compound	space group	method	electron effective mass along [010] [mₑ]	conduction-band effective mass along c [mₑ]	electron effective mass along a [mₑ]
CsMgAuS2	Cmme	r2SCAN+rVV10	0.38	0.43	0.54